Calculated properties

Q: What does PET-OMat-S (machine-learned potential) give for CdHgSSe in R3m?
A: The lowest optical-branch frequency at the BZ center (negative for an imaginary mode) is 23.38 cm-1.

Q: What does MACE-MPA-0 (machine-learned potential) give for Pt4CoRhCu8 in P2/m?
A: The lowest optical-branch frequency at the BZ center (negative for an imaginary mode) is 37.02 cm-1.